Computed values

clean (110)-oriented RuAl surface, surface Ru atom (bonded to 6 Al and 4 Ru, and to C and O of the adsorbate; 0.1 Å above the adsorbate-free surface's top heavy atom) beside intact adsorbed acetic acid, coverage 1.00 × 10¹⁴ cm⁻² / RPBE ΔSCF on r²SCAN+rVV10 geometries (remark: its lab check passed, but had no case like this) / core-level Ru 3d5/2 binding-energy shift (relative to the substrate's own line) 0.43 eV